Simulation summary

crystal & case & theory & remark & O 1s BE shift vs. mean O BE of the defect-free film [eV] \\
\hline
amorphous InGaZnO4 (cooled at 270 K/ps) & O atom (neighbours Ga at 1.89 Å (which has 4 O), In at 2.15 Å (6 O), In at 2.30 Å (5 O), In at 2.37 Å (4 O); 2.45 Å from the defect) at interstitial H (charge -1; as H on metal; nearest metals In at 1.9 Å, In at 1.9 Å, Zn at 2.9 Å, Ga at 3.1 Å and Zn at 3.7 Å) & r2SCAN ΔSCF & not checked against measurements; a learned potential made the glass; usually not the lowest form at this charge; without the cell's charged background, about 0.2 eV higher per unit of positive charge & -0.32 \\